Calculated properties

We ran rev-vdW-DF2//r²SCAN+rVV10 on the etch step Cl2(g) → Cl (on the site's neighbour Si) + Cl (on the site's own Si), with the surface's Si-Si parted (the first reaction of Cl2 near the Si-Si back bond of (*O)(*Si)(*SiCl)SiCl; O inserted in one of its back bonds) on Si(100)-(2×1), with one Cl on each dimer atom (1.18 nm² cell) (remark: r2SCAN+rVV10 missed its lab check on barriers; another bond may react more easily) and found that its activation barrier relative to the adsorbed reactants is 0.46 eV, its transition-state energy relative to the separated reactants is 0.25 eV, its reverse activation barrier is 2.45 eV and its overall energy barrier (largest rise from any state to a later one) is 0.46 eV.

When a W interstitial (W_i) in Si2CN4 (#41) (W chemical potential of -1.76 eV relative to its elemental reference) is calculated with r²SCAN with HSE06 band edges (remark: a lower state may be missing; the host itself is unstable; the chemical potentials are unsure; not checked against measurements), the charge-state +1 formation energy (E_F at the VB maximum) is 3.00 eV, the charge-state 0 formation energy (E_F at the VB maximum) is 4.93 eV, the charge-state -1 formation energy (E_F at the VB maximum) is 8.99 eV, the charge-state -2 formation energy (E_F at the VB maximum) is 14.06 eV and the E_form (E_F at midgap) is 4.93 eV.